First-principles data

At the SevenNet-l3i5 (machine-learned potential) level, barium oxide (P6_3/mmc, no. 194) shows a volume of 25.7 Å³ per atom.